DFT results

[GW (G₀W₀@LDA)] B3 BeTe: theoretical band gap Eg = 2.76 eV; vs observed: band gap = 2.8 eV (zinc blende, 300 K, indirect, optical reflection)
[HSE06@PBE] ZnSr₂N₂ (No. 139), (001) in-plane biaxial strain of +0.75%: theoretical band gap Eg = 1.76 eV